compound & system & functional & remark & thermochemical threshold energy at 0 K [eV] \\
\hline
fragmentation of gaseous Au(PH3) into Au⁻ and PH3 upon electron attachment & - & ωB97M-V//ωB97X-D3(BJ) & not checked against measurements & -1.15 \\
electron-impact cracking of CF3OCF=CF2 gas to F⁺ + CF3OCCF2 + 2e⁻ & parent molecule: perfluoro(methyl vinyl ether) & ωB97M-V//ωB97X-D3(BJ) & - & 22.74 \\
gas-phase dissociative ionization e⁻ + RhCp(CO)(PF3) → Rh(CO)(PF3)⁺ + Cp + 2 e⁻ & - & PBE0-D3(BJ)//ωB97X-D3(BJ) & not checked against measurements & 11.39 \\
electron-attachment-induced fragmentation of vapor-phase InClBr2 into InClBr⁻ and neutral Br & - & r²SCAN-D4//ωB97X-D3(BJ) & not checked against measurements & -0.06 \\
F⁻ + SnF3(C2H4)⁺ ion-pair channel of gas-phase SnF4(C2H4) under electron impact & - & r²SCAN-D4//ωB97X-D3(BJ) & not checked against measurements & 9.40 \\
gas-phase dissociative electron attachment e⁻ + BMe(NMe2)2 → B(NMe2)2⁻ + CH3 & - & ωB97M-V//ωB97X-D3(BJ) & not checked against measurements & 4.38 \\
the gas-phase dissociative ionization e⁻ + CoCl(NH2) → Co(NH2)⁺ + Cl + 2 e⁻ & - & r²SCAN-D4//ωB97X-D3(BJ) & not checked against measurements; an electronic state is unsure & 11.85 \\
gas-phase electron-impact dissociative ionization NbCl + e⁻ → Nb⁺ + Cl + 2e⁻ & - & B2GP-PLYP-D3(BJ)//ωB97X-D3(BJ) & not checked against measurements; an atom's spin-orbit lowering may be too small & 11.24 \\
gas-phase ion-pair formation e⁻ + Mo(NtBu)H2 → MoH2⁻ + NtBu⁺ (rearranged) + e⁻ & - & r²SCAN-D4//ωB97X-D3(BJ) & not checked against measurements & 9.24 \\
the gas-phase dissociative ionization e⁻ + CF3OCH3 → CF3OCH2⁺ + H + 2 e⁻ & parent molecule: methyl trifluoromethyl ether & ωB97M-V//ωB97X-D3(BJ) & - & 12.30 \\
reaction SeO2(OH)2(g) + e⁻ → SeO(OH)2(g) + O⁻(g) & - & PBE0-D3(BJ)//ωB97X-D3(BJ) & not checked against measurements & 1.08 \\
gas-phase dissociative ionization e⁻ + InBr3(NHMe2) → InBr3⁺ + HNMe2 + 2 e⁻ & - & ωB97M-V//ωB97X-D3(BJ) & not checked against measurements & 11.62 \\
the gas-phase dissociative ionization e⁻ + MoCl2(NH2) → MoCl(NH2) + Cl⁺ + 2 e⁻ & - & PBE0-D3(BJ)//ωB97X-D3(BJ) & not checked against measurements & 17.17 \\
gas-phase ion-pair formation e⁻ + Co(tBu-dad) → Co⁺ + tBu-dad⁻ + e⁻ & tBu-dad: 1,4-di-tert-butyl-1,4-diazabutadiene & B2GP-PLYP-D3(BJ)//ωB97X-D3(BJ) & not checked against measurements; a ground state's spin is unsure & 9.40 \\
dissociative electron capture by gaseous SnH2(PH3) to form atomic hydrogen and SnH(PH3)⁻ (a loose cluster of fragments) & - & ωB97M-V//ωB97X-D3(BJ) & not checked against measurements; a ground state's spin is unsure & 1.95 \\
gas-phase ion-pair formation e⁻ + ZrMe2 → ZrMe⁺ + CH3⁻ + e⁻ & - & ωB97M-V//ωB97X-D3(BJ) & not checked against measurements; a ground state's spin is unsure & 9.07 \\
reaction SnCl2(C2H4)(g) + e⁻ → SnCl(C2H4)(g) + Cl⁻(g) & - & CCSD(T)//ωB97X-D3(BJ) & not checked against measurements & 0.23 \\
the gas-phase dissociative ionization e⁻ + GeMe(vinyl) → Ge(vinyl)⁺ + CH3 + 2 e⁻ & - & ωB97M-V//ωB97X-D3(BJ) & not checked against measurements & 9.52 \\
gas-phase ion-pair formation e⁻ + MoOCl(NEtMe) → MoCl(NEtMe)⁺ (rearranged) + O⁻ + e⁻ & - & B2GP-PLYP-D3(BJ)//ωB97X-D3(BJ) & not checked against measurements; a ground state's spin is unsure & 12.09 \\
gas-phase dissociative electron attachment e⁻ + dmae → (CH3)2NCH2CH2 + O⁻ & parent molecule: 2-dimethylaminoethoxyl radical & CCSD(T)//ωB97X-D3(BJ) & not checked against measurements & 2.51 \\
electron-attachment-induced fragmentation of vapor-phase MoH2F4 into MoHF4⁻ and neutral H & - & B2GP-PLYP-D3(BJ)//ωB97X-D3(BJ) & not checked against measurements & -1.64 \\
gas-phase electron-impact dissociative ionization e + NbF5 → NbF4⁺ + F + 2e & - & r²SCAN-D4//ωB97X-D3(BJ) & not checked against measurements & 13.52 \\
the gas-phase dissociative electron attachment e⁻ + Ru(EtCp)Et(CO)2 → Ru(EtCp)(CO)2⁻ + C2H5 & - & PBE0-D3(BJ)//ωB97X-D3(BJ) & not checked against measurements & 0.38 \\
gas-phase dissociative electron attachment e⁻ + SnCl4(OMe2) → SnCl3(OMe2) + Cl⁻ & - & B2GP-PLYP-D3(BJ)//ωB97X-D3(BJ) & not checked against measurements & -0.11 \\